1. HfZr4Cu [P4/mmm]: PBEsol mean density of states in a window of roughly ±0.2 eV centred on E_F 1.107 states/eV per atom, isotropic shear modulus μ (Hill approximation) 37.75 GPa, isotropic Young's modulus in the Voigt–Reuss–Hill (VRH) scheme 101.3 GPa, C11 161.8 GPa, C12 56.71 GPa, C13 97.21 GPa
2. Cs2HfBr2I4 [C2/m, monoclinic]: PBEsol average volume per atom 40.3 A^3/atom
3. MgHgTe2 [R3m]: revM06 theoretical min. direct gap 2.510 eV
4. BaSrLaTaO6 [Cm, monoclinic]: r2SCAN average volume per atom 15.7 A^3/atom
5. Mg2Ge2PBiAs2 [C2, monoclinic]: MS2 (remark: doubtful: it includes the strain energy of another functional's geometry) energy relative to the composition-weighted average of Mg2Ge2PAs3 and Mg2Ge2PBi3 in their C2 forms 14.45 meV per atom
6. Ti3VCr2N6 [C2/m, monoclinic]: r2SCAN+rVV10 net spin moment 0.53 μB per atom
7. NiCu2In [P4/mmm, tetragonal]: optB86b-vdW mean density of states in a window of roughly ±0.2 eV centred on E_F 0.478 states/eV per atom, average electron speed at the Fermi level 6.064 10⁵ m/s
8. Hg4S2SeTe [Amm2, orthorhombic]: r2SCAN+SOC ΔE_f -0.23 eV per atom
9. Mg3ZnO4 [P4/mmm, tetragonal]: PET-OMat-S (machine-learned potential) mean κ_lat (T = 300 K) 14.59 W/(m K), κ_L (⊥ c, 300 K) 15.07 W/(m K), c-axis κ_lat at 300 K 13.64 W/(m K), isotopically pure lattice thermal conductivity κ_pure at 300 K, averaged over x, y and z 15.03 W/(m K)
10. W2Mo2S7Se [P3m1, trigonal], -1.5% biaxial strain parallel to (0001): GFN1-xTB (tight binding) (remark: doubtful: it relaxed to a cell whose proportions differ from the given one's by over 8%; without LO-TO splitting) highest Γ-point phonon frequency 454 cm⁻¹
11. CaZnAgIn [F-43m, cubic]: MS1 average volume per atom 21.1 A^3/atom
12. CaMg2CdO4 [Cmmm, orthorhombic], +1.5% biaxial strain parallel to (001): PET-OMat-S (machine-learned potential) average volume per atom 12.3 A^3/atom
13. Ag2HgGeS4 [I-42m, tetragonal], (001) in-plane biaxial strain of -3%, no out-of-plane cell relaxation: mBEEF theoretical bandgap 0.86 eV
14. CdPbO3 [R-3, rhombohedral]: HSE06 ΔE_f -0.91 eV per atom
15. Cu2InGaO4 [C2/m, monoclinic]: PET-OMAD-S (machine-learned potential) average volume per atom 12.3 A^3/atom
16. Ta5VN6 [P-6, hexagonal]: r2SCAN average volume per atom 11.0 A^3/atom